Crystal & Symmetry & System & Method & Remark & Result \\
\hline
an extra La atom in amorphous Si2N2O & - & Fermi level at mid-gap & HSE06 on r²SCAN geometries & not checked against measurements; a learned potential made the glass; the guest binds to a flaw of the glass in some cells & q of the most stable charge state 1 e \\
Li atom dissolved interstitially in amorphous Nb₂O₅ & - & Fermi level at mid-gap & PBEsol on r²SCAN geometries & not checked against measurements; a learned potential made the glass & q of the most stable charge state 1 e \\
silicon & No. 227 & hydrogen interstitial at the 30° Shockley partial, Burgers vector 1/6⟨112⟩, line along ⟨110⟩, glide plane (111), core structure: glide set, with its core atoms paired along the line, one defect per 15.4 Å of line & HSE06 on r²SCAN geometries & not checked against measurements & equilibrium charge state q at the dislocation core for EF = E_VBM + Eg/2 1 e; ground-state charge of the defect in bulk material away from the dislocation, EF at the middle of the band gap 1 e; +1/0 charge-state transition energy at the dislocation core, referenced to the bulk valence band edge 0.69 eV; 0/-1 charge-state transition energy at the dislocation core, referenced to the bulk valence band edge 0.87 eV; charge transition level ε(+1/-1) in the bulk, relative to the VBM 0.81 eV \\
sodium interstitial in hydrogenated silicon nitride glass (SiN:H), 20 at.% hydrogen & - & Fermi level at mid-gap & r²SCAN+rVV10 on r²SCAN geometries & not checked against measurements; the glass is a bond-switching model; the guest binds to a flaw of the glass in some cells & q of the most stable charge state 1 e \\
Al atom dissolved interstitially in amorphous MgSiO₃ & - & Fermi level at mid-gap & HSE06 on r²SCAN geometries & not checked against measurements; a learned potential made the glass & q of the most stable charge state 3 e \\
silicon carbide & No. 186 & interstitial F at the core of the basal 90° Shockley partial dislocation with C core atoms, 4H polytype, Burgers vector 1/3⟨1-100⟩, line along ⟨11-20⟩, glide plane (0001), core structure: glide set, with the single-period reconstruction, one defect per 12.3 Å of line & HSE06 on r²SCAN geometries & not checked against measurements & equilibrium charge state q at the dislocation core for EF = E_VBM + Eg/2 2 e; ground-state charge of the defect in bulk material away from the dislocation, EF at the middle of the band gap -1 e; +3/+2 charge-state transition energy at the dislocation core, referenced to the bulk valence band edge 1.14 eV; +2/+1 charge-state transition energy at the dislocation core, referenced to the bulk valence band edge 1.69 eV; +1/-1 charge-state transition energy at the dislocation core, referenced to the bulk valence band edge 2.02 eV; charge transition level ε(+1/-1) in the bulk, relative to the VBM 0.96 eV \\
Li atom dissolved interstitially in amorphous ZrSiO₄ & - & Fermi level at mid-gap & r2SCAN & not checked against measurements; a learned potential made the glass & q of the most stable charge state 1 e \\
an extra Ru atom in amorphous SiOCN with 11% H & - & Fermi level at mid-gap & r2SCAN & not checked against measurements; the glass is a bond-switching model & q of the most stable charge state 0.00 e \\
barium interstitial in hydrogenated silicon nitride glass (SiN:H), 20 at.% hydrogen & - & Fermi level at mid-gap & DD-PBE0 on r²SCAN geometries & not checked against measurements; the glass is a bond-switching model; no lower charge was tried & q of the most stable charge state 0.00 e \\
cadmium interstitial in hydrogenated silicon nitride glass (SiN:H), 20 at.% hydrogen & - & Fermi level at mid-gap & r²SCAN+rVV10 on r²SCAN geometries & not checked against measurements; the glass is a bond-switching model; no lower charge was tried & q of the most stable charge state 0.00 e \\
gallium(III) arsenide & No. 216 & Te substituting for As at the Ga core of a 30° Shockley partial, Burgers vector 1/6⟨112⟩, line along ⟨110⟩, glide plane (111), core structure: glide set, with its core atoms paired along the line, one defect per 16.0 Å of line & HSE06 on r²SCAN geometries & not checked against measurements & equilibrium charge state q at the dislocation core for EF = E_VBM + Eg/2 1 e; ground-state charge of the defect in bulk material away from the dislocation, EF at the middle of the band gap 1 e \\
extra Ru atom in hydrogenated amorphous silicon carbide (SiC:H) with 42% H & - & Fermi level at mid-gap & r²SCAN+rVV10 on r²SCAN geometries & not checked against measurements; the glass is a bond-switching model & q of the most stable charge state 0.00 e \\
an extra Ru atom in organosilicate glass (SiCOH) with one methyl group to three Si & - & Fermi level at mid-gap & r2SCAN & not checked against measurements; the glass is a bond-switching model & q of the most stable charge state 0.00 e \\
Bi_i in CDO (SiCOH), CH3/Si = 2/3 & - & Fermi level at mid-gap & r²SCAN+rVV10 on r²SCAN geometries & not checked against measurements; the glass is a bond-switching model & q of the most stable charge state 0.00 e \\
Al atom dissolved interstitially in amorphous Ga₂O₃ & - & Fermi level at mid-gap & PBEsol on r²SCAN geometries & not checked against measurements; a learned potential made the glass & q of the most stable charge state 3 e \\
Al atom dissolved interstitially in amorphous Y₂O₃ & - & Fermi level at mid-gap & DD-PBE0 on r²SCAN geometries & not checked against measurements; a learned potential made the glass & q of the most stable charge state 3 e \\